Relaxed structures from a DFT study of interstitial H in amorphous In2O3 (in cells of 150 atoms)

They can include metastable forms and reference structures, such as a clean host or a free molecule. Learned potentials proposed many of the starting structures, and made any amorphous part.

A periodic cell (HIn60O90, charge +1), relaxed in r2SCAN:
151
Lattice="12.5541 0 0 0 12.5541 0 0 0 12.5541" pbc="T T T"
In 8.255 0.188 0.003
In 5.15 5.825 0.017
In 1.529 0.32 0.064
In 11.372 5.829 0.101
O 1.27 10.689 0.076
O 7.867 10.394 0.383
O 2.441 8.14 0.604
In 9.763 9.204 0.597
In 3.314 10.182 0.853
O 2.282 3.042 1.134
O 3.205 12.335 1.123
O 11.339 2.227 1.227
O 5.29 2.529 1.243
O 8.342 2.899 1.188
In 0.523 9.156 1.204
O 11.964 7.452 1.317
In 8.203 6.346 1.419
O 5.996 7.408 1.386
In 1.95 6.212 1.556
In 11.307 12.52 1.586
In 5.149 0.308 1.691
In 6.732 9.336 1.74
O 3.976 5.459 1.835
O 11.276 10.218 1.789
O 9.205 12.545 1.764
O 0.187 4.992 1.936
O 10.048 5.349 1.95
O 0.762 0.662 2.11
O 5.042 10.625 2.117
O 8.639 8.279 2.222
In 0.575 2.915 2.322
In 9.977 3.278 2.47
In 3.765 3.26 2.571
O 1.875 10.125 2.603
In 6.886 2.972 2.676
O 7.035 5.171 2.787
O 6.681 0.769 3.148
In 11.641 6.33 3.22
In 5.368 6.584 3.215
In 2.244 12.228 3.266
O 3.853 1.054 3.367
O 1.696 7.124 3.401
O 7.245 10.182 3.623
In 8.392 12.029 3.64
O 10.98 12.21 3.635
O 11.646 2.851 3.868
O 2.115 3.725 3.901
In 11.34 10.122 3.939
O 8.518 3.23 4.144
O 5.261 3.27 4.091
O 4.45 8.455 4.125
O 10.878 8.037 4.204
In 5.225 10.378 4.324
In 8.6 8.587 4.432
In 2.235 9.029 4.377
O 7.005 7.206 4.563
In 8.097 5.389 4.701
O 3.176 11.012 4.85
In 11.794 0.953 4.932
In 5.337 1.134 4.889
O 10.151 5.464 4.868
O 1.334 0.678 5.018
In 2.22 5.773 4.975
O 4.476 5.815 4.99
O 9.502 10.424 4.957
O 0.416 9.883 5.141
O 0.099 5.761 5.207
O 8.471 0.462 5.458
In 2.117 2.593 5.682
In 11.402 4.005 5.712
O 5.8 11.807 5.658
O 2.592 7.707 6.006
In 5.182 4.144 6.095
In 4.85 7.588 6.115
In 8.355 2.418 6.184
In 11.165 7.039 6.199
O 10.54 2.126 6.29
O 9.187 7.69 6.329
O 3.703 1.512 6.426
O 6.237 2.271 6.412
O 7.207 4.788 6.46
O 11.511 12.06 6.536
O 2.734 4.501 6.651
O 6.15 9.07 6.734
In 9.421 11.711 6.693
In 2.592 12.096 6.652
O 0.399 3.007 6.771
In 12.521 10.306 7.156
O 11.437 5.188 7.642
O 12.312 8.153 7.621
In 6.134 11.137 7.614
O 1.96 10.275 7.665
In 7.909 8.326 7.757
O 8.284 10.449 7.902
O 1.152 0.664 7.951
In 11.647 1.245 7.955
In 0.982 4.624 8.004
In 2.127 8.11 7.974
O 4.26 6.953 8.053
O 4.109 12.035 8.12
In 5.035 1.584 8.181
O 8.715 3.041 8.223
O 5.182 3.955 8.295
O 6.743 0.457 8.398
O 9.872 0.157 8.617
In 7.223 4.567 8.605
O 6.929 6.807 8.913
O 11.567 10.418 9.046
O 1.711 6.324 9.094
In 3.756 5.183 9.244
O 5.608 10.114 9.348
In 10.52 4.381 9.371
O 9.321 8.386 9.449
In 8.271 1.284 9.494
O 11.656 2.631 9.516
O 2.177 3.691 9.509
In 2.022 1.471 9.617
In 11.401 8.222 9.599
In 5.194 8.05 9.659
O 3.076 8.841 9.729
In 9.518 10.721 9.699
In 3.475 10.913 9.792
O 8.713 5.111 10.02
O 4.08 1.509 10.075
H 0.006 6.084 10.168
O 11.603 6.179 10.345
O 6.965 2.854 10.474
O 1.822 12.059 10.503
O 8.031 11.821 10.643
In 8.146 7.055 10.75
O 4.143 6.614 10.894
O 0.391 8.651 10.901
In 0.016 10.805 10.932
In 2.142 7.522 11.119
O 6.614 8.387 11.241
In 6.437 10.544 11.277
O 9.289 1.656 11.359
O 10.559 10.052 11.438
O 1.09 2.069 11.469
O 4.288 4.107 11.508
In 11.398 2.088 11.606
In 5.322 2.238 11.619
In 2.207 3.837 11.748
O 10.599 4.108 11.703
O 4.393 10.493 11.685
In 8.431 3.699 11.794
O 11.895 0.039 12.074
O 1.363 5.721 12.084
O 7.214 5.464 12.273
O 6.17 0.345 12.378
O 9.528 7.181 12.358

A periodic cell (HIn60O90, charge +1), relaxed in HSE06:
151
Lattice="12.5541 0 0 0 12.5541 0 0 0 12.5541" pbc="T T T"
In 5.153 5.819 0.014
In 1.518 0.317 0.064
In 11.333 5.842 0.134
O 1.256 10.688 0.076
O 7.833 10.373 0.38
O 2.441 8.166 0.591
In 9.732 9.233 0.583
In 3.308 10.197 0.847
O 2.271 3.063 1.146
O 3.197 12.337 1.114
O 11.328 2.228 1.239
O 8.347 2.927 1.206
In 0.527 9.17 1.218
O 5.28 2.532 1.257
O 12.051 7.42 1.321
In 8.188 6.361 1.426
O 6.002 7.412 1.397
In 1.938 6.234 1.547
In 11.304 12.528 1.589
In 5.133 0.319 1.692
O 3.979 5.48 1.827
In 6.718 9.338 1.76
O 11.268 10.195 1.784
O 9.198 12.496 1.753
O 0.185 4.988 1.941
O 10.041 5.37 1.974
O 0.766 0.669 2.102
O 5.03 10.628 2.118
O 8.633 8.296 2.207
In 0.57 2.919 2.326
In 9.977 3.295 2.478
In 3.76 3.278 2.566
O 1.876 10.128 2.608
In 6.878 2.973 2.676
O 7.035 5.17 2.786
O 6.666 0.771 3.152
In 11.652 6.324 3.225
In 5.375 6.587 3.22
In 2.231 12.235 3.271
O 3.849 1.037 3.368
O 1.743 7.117 3.407
O 7.223 10.187 3.628
In 8.361 12.024 3.629
O 11.027 12.205 3.625
O 11.642 2.853 3.872
O 2.122 3.717 3.908
In 11.33 10.115 3.925
O 8.511 3.225 4.141
O 5.247 3.268 4.085
O 4.461 8.467 4.149
O 10.872 8.023 4.185
In 5.197 10.397 4.309
In 8.605 8.591 4.419
In 2.226 9.032 4.386
O 7.044 7.2 4.529
In 8.102 5.38 4.69
In 11.789 0.951 4.939
In 5.315 1.129 4.887
O 10.145 5.45 4.908
O 9.495 10.433 4.919
O 3.15 11.017 4.854
O 1.323 0.684 5.028
In 2.225 5.775 4.975
O 4.493 5.829 4.998
O 0.388 9.852 5.132
O 0.094 5.769 5.195
O 8.488 0.45 5.442
In 2.115 2.593 5.682
In 11.413 4.003 5.725
O 5.772 11.799 5.663
O 2.593 7.714 6.014
In 5.195 4.146 6.082
In 4.839 7.6 6.122
In 8.346 2.396 6.167
In 11.16 7.039 6.183
O 10.554 2.123 6.292
O 9.208 7.737 6.324
O 3.684 1.5 6.435
O 6.222 2.262 6.394
O 7.201 4.792 6.437
O 11.499 12.049 6.54
O 2.733 4.506 6.634
In 9.419 11.7 6.68
In 2.578 12.096 6.669
O 0.412 3.029 6.771
O 6.155 9.044 6.772
In 12.502 10.294 7.144
O 12.288 8.153 7.608
O 1.93 10.27 7.641
In 6.127 11.125 7.616
O 11.461 5.18 7.668
In 7.929 8.325 7.758
O 8.297 10.446 7.897
O 1.132 0.682 7.977
In 11.629 1.244 7.967
In 1.005 4.636 7.997
In 2.126 8.121 7.976
O 4.276 6.948 8.052
O 4.093 12.016 8.13
In 5.033 1.574 8.168
O 8.649 3 8.187
O 5.195 3.972 8.283
O 6.726 0.443 8.405
O 9.855 0.156 8.608
In 7.241 4.569 8.569
O 6.966 6.794 8.898
O 11.565 10.422 9.046
O 1.726 6.336 9.072
In 3.762 5.187 9.233
O 5.607 10.104 9.348
In 10.568 4.416 9.419
In 8.258 1.281 9.49
O 11.602 2.617 9.537
O 2.184 3.706 9.511
O 9.338 8.374 9.454
In 2.029 1.469 9.629
In 5.211 8.034 9.635
In 11.411 8.227 9.581
O 3.094 8.841 9.717
In 9.524 10.729 9.692
In 3.491 10.907 9.813
O 8.724 5.082 10.006
O 4.085 1.536 10.056
H 0.019 6.099 10.224
O 11.618 6.195 10.382
O 6.975 2.834 10.503
O 1.833 12.053 10.51
In 8.163 7.034 10.74
O 8.027 11.797 10.65
O 0.417 8.662 10.842
O 4.163 6.602 10.88
In 0.016 10.8 10.93
In 2.163 7.533 11.115
O 6.63 8.362 11.201
In 6.447 10.5 11.263
O 9.281 1.64 11.369
O 10.555 10.07 11.439
O 1.1 2.072 11.469
O 4.297 4.096 11.534
In 11.386 2.084 11.621
In 5.324 2.236 11.619
O 10.595 4.116 11.727
O 4.411 10.498 11.694
In 8.427 3.688 11.8
In 2.224 3.836 11.755
O 11.9 0.046 12.087
O 1.426 5.729 12.08
O 7.224 5.47 12.278
O 6.173 0.374 12.405
O 9.526 7.193 12.369
In 8.242 0.175 12.551

A periodic cell (HIn60O90, charge -1), relaxed in r2SCAN:
151
Lattice="12.5541 0 0 0 12.5541 0 0 0 12.5541" pbc="T T T"
In 1.526 0.286 0.088
O 1.277 10.631 0.072
O 7.878 10.302 0.345
O 2.447 8.081 0.534
In 9.834 9.143 0.623
In 3.327 10.139 0.839
O 3.219 12.301 1.131
O 8.352 2.809 1.172
O 2.277 2.958 1.188
O 11.87 7.449 1.212
In 0.567 9.081 1.233
O 11.377 2.218 1.253
O 5.303 2.388 1.322
In 8.218 6.289 1.431
O 5.997 7.387 1.354
In 1.972 6.168 1.548
In 11.319 12.496 1.593
O 9.226 12.433 1.748
In 5.188 0.204 1.771
O 10.088 5.31 1.774
O 3.973 5.404 1.781
In 6.762 9.298 1.752
O 11.344 10.197 1.829
O 0.244 4.966 1.987
O 5.054 10.548 2.144
O 0.766 0.602 2.177
O 8.672 8.232 2.212
In 0.596 2.906 2.404
In 9.993 3.296 2.446
In 3.759 3.18 2.613
O 1.934 10.086 2.595
In 6.92 2.924 2.668
O 7.074 5.13 2.84
In 11.607 6.315 3.123
In 5.35 6.533 3.132
O 6.738 0.713 3.2
O 1.663 7.148 3.338
In 2.283 12.195 3.299
O 3.916 0.968 3.418
O 7.311 10.181 3.617
In 8.462 12.031 3.677
O 10.941 12.221 3.668
O 11.66 2.825 3.913
O 8.558 3.131 4.049
O 2.137 3.648 4.024
In 11.377 10.132 3.967
O 5.286 3.223 4.063
O 10.901 8.061 4.165
O 4.503 8.419 4.196
In 8.639 8.573 4.412
In 2.298 8.991 4.372
In 5.3 10.306 4.411
O 7.024 7.214 4.464
O 10.171 5.467 4.62
In 8.074 5.34 4.832
O 4.37 5.8 4.807
In 11.852 0.928 4.945
In 5.424 1.148 4.935
O 3.221 10.99 4.871
In 2.189 5.761 4.991
O 9.55 10.393 5.036
O 1.393 0.717 5.086
O 0.082 5.761 5.15
O 0.482 9.968 5.133
O 8.536 0.456 5.514
In 11.405 4.059 5.715
O 5.84 11.811 5.679
In 2.079 2.638 5.937
O 2.429 7.65 5.943
In 5.025 4.103 6.008
In 5.283 7.347 6.044
In 11.164 7.025 6.117
In 8.494 2.425 6.171
O 10.67 2.114 6.335
H 8.799 4.314 6.319
O 9.151 7.586 6.283
O 6.36 2.429 6.385
O 3.798 1.565 6.455
O 6.599 5.449 6.472
O 6.275 9.107 6.624
In 2.648 12.11 6.64
O 11.586 12.065 6.592
O 3.018 4.48 6.687
In 9.498 11.718 6.748
O 0.434 3.331 6.956
In 12.541 10.264 7.169
O 12.28 8.137 7.544
O 11.136 5.243 7.573
In 6.158 11.126 7.628
In 7.989 8.38 7.75
O 1.986 10.313 7.691
O 1.241 0.845 7.892
O 4.279 7.044 7.912
In 2.251 8.134 7.881
O 8.342 10.47 7.944
In 11.701 1.286 8.008
O 4.135 12.037 8.128
In 5.098 1.643 8.229
O 6.776 0.467 8.327
O 8.643 3.041 8.33
O 5.197 3.881 8.395
In 7.137 4.702 8.421
In 0.461 4.7 8.624
O 9.944 0.179 8.663
In 3.584 5.171 8.821
O 6.929 6.935 8.879
O 1.732 6.366 8.979
O 11.594 10.338 9.072
In 10.236 4.359 9.34
O 5.603 10.063 9.325
In 8.268 1.226 9.532
O 11.699 2.796 9.494
In 11.467 7.955 9.512
O 9.379 8.368 9.471
O 2.136 3.725 9.575
In 2.054 1.484 9.657
In 5.142 7.997 9.653
O 3.044 8.807 9.734
In 9.574 10.658 9.747
In 3.444 10.889 9.762
O 8.453 5.1 10.024
O 4.09 1.452 10.109
O 11.594 5.934 10.164
O 1.786 12.039 10.474
O 6.955 2.603 10.619
O 8.01 11.754 10.602
In 8.096 7.072 10.748
O 4.089 6.452 10.759
O 0.304 8.539 10.931
In 2.075 7.395 11.037
In 0.006 10.723 10.954
O 6.516 8.329 11.268
In 6.409 10.5 11.283
O 9.358 1.543 11.369
O 1.101 2.063 11.493
In 11.405 2.11 11.628
O 10.544 10.207 11.562
In 5.295 2.098 11.723
O 4.329 3.963 11.719
O 10.458 4.057 11.666
O 4.36 10.478 11.652
In 8.341 3.633 11.811
In 2.274 3.812 11.792
O 11.951 0.05 12.1
O 1.322 5.653 12.095
O 7.192 5.419 12.329
O 9.504 7.182 12.298
O 6.183 0.183 12.441
In 11.367 5.846 12.418
In 8.285 0.089 12.536
In 5.125 5.781 12.492

A periodic cell (HIn60O90, charge -1), relaxed in HSE06:
151
Lattice="12.5541 0 0 0 12.5541 0 0 0 12.5541" pbc="T T T"
In 1.514 0.281 0.092
O 1.256 10.633 0.077
O 7.838 10.296 0.361
O 2.438 8.104 0.521
In 9.771 9.201 0.614
In 3.312 10.147 0.837
O 3.205 12.298 1.128
O 8.348 2.818 1.177
O 2.267 2.967 1.196
O 11.966 7.388 1.211
In 0.558 9.086 1.233
O 11.367 2.22 1.259
O 5.294 2.391 1.33
In 8.197 6.312 1.439
O 5.996 7.397 1.375
In 1.951 6.182 1.539
In 11.315 12.505 1.597
O 9.22 12.4 1.739
In 5.168 0.213 1.772
O 10.069 5.322 1.778
O 3.974 5.422 1.768
In 6.737 9.304 1.778
O 11.323 10.169 1.82
O 0.259 4.955 2.027
O 0.768 0.603 2.174
O 8.655 8.251 2.211
O 5.033 10.554 2.151
In 0.591 2.907 2.408
In 9.989 3.305 2.44
In 3.755 3.192 2.601
O 1.924 10.081 2.6
In 6.911 2.923 2.668
O 7.069 5.135 2.839
In 11.595 6.294 3.12
In 5.341 6.532 3.133
O 6.722 0.71 3.203
O 1.746 7.134 3.344
In 2.269 12.196 3.305
O 3.909 0.952 3.42
O 7.282 10.184 3.628
In 8.437 12.026 3.668
O 10.974 12.216 3.656
O 11.657 2.816 3.914
O 8.552 3.137 4.033
O 2.155 3.647 4.025
In 11.364 10.122 3.953
O 5.273 3.217 4.056
O 10.894 8.046 4.143
O 4.511 8.435 4.248
In 8.635 8.576 4.409
In 2.285 8.988 4.383
In 5.265 10.332 4.399
O 7.04 7.204 4.466
O 10.173 5.457 4.637
In 8.081 5.323 4.811
O 4.391 5.819 4.819
In 5.406 1.141 4.934
O 3.19 10.996 4.876
In 11.848 0.921 4.952
In 2.199 5.766 4.989
O 9.534 10.406 4.993
O 1.382 0.718 5.102
O 0.081 5.762 5.137
O 0.449 9.943 5.125
O 8.556 0.463 5.495
In 11.425 4.054 5.714
O 5.816 11.805 5.691
In 2.1 2.638 5.913
O 2.359 7.646 5.95
In 5.048 4.11 5.992
In 5.342 7.349 6.042
In 11.165 7.023 6.096
In 8.496 2.425 6.165
O 10.689 2.113 6.34
H 8.816 4.291 6.312
O 9.173 7.626 6.28
O 6.351 2.414 6.367
O 3.784 1.539 6.47
O 6.629 5.428 6.46
O 11.568 12.047 6.59
O 3.051 4.468 6.669
O 6.305 9.093 6.673
In 9.493 11.716 6.729
In 2.632 12.101 6.662
O 0.47 3.342 6.929
In 12.528 10.246 7.162
O 12.208 8.148 7.538
O 11.168 5.222 7.589
In 6.151 11.123 7.638
O 1.964 10.291 7.669
In 8.023 8.391 7.759
O 1.207 0.824 7.933
O 4.299 7.041 7.892
In 2.291 8.133 7.88
O 8.361 10.483 7.942
In 11.682 1.269 8.019
O 4.117 12.009 8.142
In 5.092 1.649 8.218
O 8.629 3.043 8.33
O 6.753 0.465 8.351
O 5.217 3.89 8.394
In 7.153 4.705 8.414
O 9.921 0.191 8.649
In 0.488 4.686 8.594
In 3.592 5.165 8.8
O 6.96 6.929 8.864
O 1.744 6.36 8.955
O 11.598 10.375 9.075
In 10.251 4.366 9.349
O 5.612 10.059 9.332
In 8.259 1.233 9.533
O 11.685 2.79 9.495
In 11.465 7.964 9.508
O 9.385 8.381 9.481
O 2.139 3.727 9.569
In 5.168 7.983 9.633
In 2.057 1.47 9.667
O 3.075 8.8 9.725
In 9.585 10.682 9.742
In 3.464 10.878 9.789
O 8.465 5.098 10.024
O 4.093 1.482 10.092
O 11.559 5.964 10.194
O 1.809 12.029 10.494
O 8.015 11.746 10.625
O 6.971 2.595 10.653
O 4.114 6.448 10.746
In 8.113 7.07 10.738
O 0.338 8.551 10.874
In 2.093 7.395 11.032
In 0.011 10.717 10.95
O 6.535 8.318 11.24
In 6.422 10.474 11.277
O 9.36 1.538 11.369
O 1.108 2.057 11.492
In 11.4 2.112 11.636
O 10.546 10.199 11.55
In 5.297 2.1 11.72
O 4.328 3.95 11.736
O 10.454 4.059 11.679
O 4.381 10.482 11.671
In 8.343 3.642 11.821
In 2.279 3.805 11.792
O 11.948 0.058 12.113
O 1.384 5.654 12.092
O 7.192 5.428 12.339
O 9.49 7.218 12.317
In 11.307 5.883 12.405
In 8.269 0.119 12.54
O 6.181 0.213 12.463
In 5.121 5.767 12.487

A periodic cell (HIn60O90, charge +1), relaxed in r2SCAN:
151
Lattice="12.5541 0 0 0 12.5541 0 0 0 12.5541" pbc="T T T"
In 8.278 0.25 0.003
In 5.18 5.815 0.029
In 1.532 0.329 0.094
O 1.29 10.694 0.102
O 7.915 10.419 0.433
O 2.447 8.117 0.542
In 9.769 9.169 0.59
In 3.336 10.138 0.849
O 2.231 2.961 1.124
O 3.206 12.296 1.131
O 11.315 2.206 1.237
O 5.232 2.479 1.231
O 8.325 2.969 1.172
O 11.973 7.468 1.22
In 0.553 9.164 1.222
O 5.821 7.45 1.385
In 1.948 6.21 1.496
In 8.242 6.288 1.476
In 11.304 12.491 1.583
In 5.146 0.245 1.713
In 6.709 9.319 1.715
O 9.204 0.072 1.779
O 0.118 4.975 1.769
O 3.909 5.393 1.777
O 11.269 10.176 1.804
O 0.747 0.626 2.142
O 8.579 8.265 2.196
O 5.013 10.569 2.167
In 0.517 2.919 2.323
In 9.94 3.237 2.494
In 6.821 2.958 2.624
In 3.696 3.192 2.571
O 9.825 5.364 2.6
O 1.922 10.045 2.624
O 6.886 5.151 2.733
O 6.671 0.766 3.144
In 11.696 6.382 3.079
In 5.197 6.56 3.164
In 2.243 12.168 3.273
O 3.838 1.016 3.381
O 1.58 7.084 3.351
O 7.209 10.184 3.618
In 8.386 12.012 3.623
O 10.948 12.165 3.63
O 11.596 2.804 3.888
O 2.017 3.683 3.892
In 11.291 10.056 3.945
O 8.405 3.166 4.127
O 5.184 3.27 4.06
O 10.771 7.942 4.178
O 6.95 7.204 4.408
O 4.367 8.401 4.375
In 8.531 8.618 4.408
In 5.202 10.309 4.401
In 2.207 8.971 4.457
In 7.984 5.302 4.623
In 11.822 0.878 4.909
In 5.346 1.162 4.888
O 4.282 5.837 4.922
O 3.153 10.979 4.866
O 1.353 0.643 5.036
O 12.379 5.638 5.002
In 2.055 5.739 4.959
O 9.483 10.424 4.953
O 0.404 9.944 5.089
O 8.397 0.376 5.477
In 2.062 2.548 5.699
O 9.68 5.115 5.734
O 5.71 11.828 5.675
In 11.36 3.903 5.781
In 8.381 2.329 6.128
In 4.945 4.141 6.064
In 10.883 6.84 6.131
In 5.503 7.301 6.074
O 1.852 7.57 6.084
O 10.549 1.99 6.284
O 9.066 7.785 6.289
O 6.246 2.415 6.354
O 6.707 5.335 6.387
O 3.726 1.559 6.452
O 2.701 4.457 6.6
O 11.563 12.038 6.557
O 6.326 9.137 6.656
In 9.492 11.726 6.698
In 2.691 12.085 6.66
O 0.396 2.993 6.857
H 0.418 7.804 6.914
In 0.062 10.325 7.13
O 12.127 8.124 7.371
O 2.064 10.195 7.58
In 6.203 11.175 7.601
O 11.594 5.231 7.668
In 8.001 8.459 7.849
O 4.486 7.049 7.921
In 2.665 8.126 7.883
O 1.2 0.609 7.961
In 11.712 1.275 7.973
O 8.37 10.538 7.967
O 8.573 3.07 8.083
In 1.042 4.677 8.089
In 5.107 1.649 8.185
O 4.172 12.043 8.153
O 6.811 0.511 8.319
O 5.2 3.961 8.312
In 7.253 4.702 8.398
O 9.951 0.189 8.65
O 7.024 6.874 8.93
O 2.011 6.371 9.017
O 11.651 10.335 9.016
In 3.849 5.142 9.348
O 5.744 10.135 9.353
In 8.315 1.334 9.466
O 11.615 2.679 9.529
O 2.22 3.669 9.523
In 10.655 4.55 9.457
O 9.405 8.407 9.479
In 2.076 1.44 9.612
In 11.498 8.156 9.584
In 5.334 8.075 9.714
In 9.623 10.765 9.736
O 3.25 8.876 9.751
In 3.603 10.957 9.861
O 8.705 5.062 9.954
O 4.126 1.486 10.075
O 11.594 6.235 10.3
O 6.98 2.771 10.521
O 1.889 12.037 10.522
O 8.102 11.86 10.654
In 8.257 7.021 10.77
O 0.492 8.675 10.844
O 4.253 6.627 10.875
In 0.084 10.79 10.925
In 2.18 7.49 11.016
O 6.758 8.407 11.282
In 6.541 10.566 11.301
O 9.324 1.69 11.352
O 1.097 2.041 11.438
O 4.298 4.104 11.499
O 10.627 10.044 11.462
In 11.409 2.107 11.608
In 5.337 2.201 11.639
In 8.444 3.717 11.747
O 4.494 10.483 11.728
In 2.217 3.795 11.755
O 10.618 4.148 11.771
O 1.415 5.708 12.027
O 11.915 0.036 12.073
O 7.249 5.488 12.289
O 6.19 0.303 12.41
In 11.614 5.92 12.374
O 9.574 7.102 12.439

A periodic cell (HIn60O90, charge +1), relaxed in HSE06:
151
Lattice="12.5541 0 0 0 12.5541 0 0 0 12.5541" pbc="T T T"
In 5.19 5.832 0.025
In 1.518 0.312 0.097
O 1.279 10.684 0.101
O 7.882 10.371 0.42
O 2.449 8.135 0.527
In 9.748 9.188 0.583
In 3.335 10.151 0.842
O 2.224 2.977 1.137
O 3.198 12.296 1.126
O 5.228 2.498 1.238
O 8.331 2.978 1.196
O 12.042 7.449 1.222
In 0.56 9.175 1.247
O 11.305 2.202 1.25
O 5.81 7.46 1.398
In 1.955 6.233 1.489
In 8.262 6.295 1.481
In 11.296 12.502 1.588
In 5.129 0.264 1.711
In 6.697 9.317 1.739
O 0.142 4.976 1.772
O 3.92 5.412 1.762
O 11.262 10.156 1.8
O 9.19 12.549 1.763
O 0.749 0.628 2.129
O 8.569 8.269 2.202
O 5.006 10.58 2.163
In 0.513 2.922 2.328
In 9.943 3.257 2.503
O 9.873 5.366 2.53
In 6.816 2.968 2.632
In 3.692 3.205 2.567
O 1.925 10.05 2.632
O 6.916 5.164 2.751
O 6.653 0.774 3.15
In 11.714 6.376 3.076
In 5.217 6.546 3.163
In 2.227 12.18 3.279
O 3.83 1.013 3.375
O 1.616 7.082 3.353
O 7.187 10.186 3.624
In 8.352 12.008 3.617
O 10.986 12.169 3.622
O 11.591 2.813 3.89
O 2.023 3.676 3.89
In 11.283 10.06 3.935
O 8.398 3.182 4.141
O 5.173 3.276 4.056
O 10.781 7.94 4.156
O 6.956 7.207 4.422
O 4.367 8.434 4.4
In 8.527 8.626 4.406
In 5.171 10.342 4.381
In 2.199 8.98 4.471
In 7.972 5.304 4.653
In 11.805 0.888 4.92
In 5.315 1.161 4.884
O 4.3 5.854 4.913
O 9.474 10.436 4.917
O 3.127 11.001 4.871
O 1.329 0.654 5.035
O 12.393 5.644 5.001
In 2.071 5.749 4.955
O 0.376 9.917 5.092
O 8.426 0.378 5.46
In 2.06 2.545 5.685
O 9.713 5.148 5.686
O 5.703 11.829 5.674
In 11.369 3.915 5.79
In 8.358 2.314 6.12
In 4.95 4.159 6.063
In 10.899 6.858 6.1
In 5.5 7.345 6.054
O 1.859 7.569 6.088
O 10.553 2.009 6.292
O 6.211 2.401 6.344
O 9.095 7.814 6.277
O 6.712 5.321 6.386
O 3.696 1.528 6.457
O 2.718 4.448 6.571
O 11.547 12.035 6.561
O 6.371 9.14 6.675
In 9.489 11.718 6.688
In 2.671 12.08 6.682
O 0.409 3.005 6.846
H 0.404 7.805 6.945
In 0.045 10.319 7.127
O 12.111 8.119 7.377
O 2.04 10.184 7.559
In 6.199 11.163 7.601
O 11.616 5.219 7.691
In 8.029 8.454 7.844
O 4.504 7.106 7.881
In 2.669 8.12 7.882
O 1.175 0.617 7.99
In 11.695 1.283 7.98
O 8.394 10.536 7.968
O 8.508 3.046 8.06
In 1.072 4.674 8.067
In 5.095 1.634 8.167
O 4.158 12.018 8.164
O 6.791 0.498 8.332
O 5.2 3.977 8.315
In 7.255 4.706 8.395
O 9.929 0.202 8.645
O 7.056 6.854 8.909
O 2.057 6.343 9.008
O 11.644 10.348 9.015
O 5.745 10.117 9.346
In 3.848 5.084 9.408
In 8.297 1.337 9.466
O 11.572 2.666 9.547
O 2.195 3.658 9.535
In 10.693 4.569 9.493
O 9.407 8.395 9.48
In 2.077 1.426 9.631
In 11.486 8.168 9.599
In 5.345 8.047 9.667
O 3.264 8.864 9.743
In 9.63 10.784 9.731
In 3.613 10.935 9.872
O 8.722 5.039 9.956
O 4.128 1.523 10.054
O 11.583 6.259 10.342
O 1.902 12.023 10.531
O 6.99 2.765 10.555
O 8.094 11.831 10.669
In 8.272 7.004 10.761
O 0.53 8.688 10.766
O 4.273 6.615 10.862
In 0.089 10.778 10.922
In 2.193 7.49 11.01
O 6.752 8.364 11.236
In 6.551 10.503 11.28
O 9.312 1.673 11.364
O 10.63 10.033 11.449
O 1.1 2.029 11.451
O 4.281 4.101 11.507
In 11.395 2.094 11.619
In 5.334 2.207 11.639
O 4.512 10.495 11.733
In 8.451 3.709 11.764
In 2.201 3.788 11.773
O 10.625 4.145 11.789
O 1.441 5.712 12.028
O 11.911 0.031 12.084
O 7.258 5.486 12.31
O 6.188 0.342 12.436
In 11.61 5.916 12.402
O 9.57 7.126 12.445
In 8.257 0.24 12.553
